1. SnAg5Se6 (C2/m): HSE06 mean density of states in a window of roughly ±0.4 eV centred on EF 0.346 states/eV per atom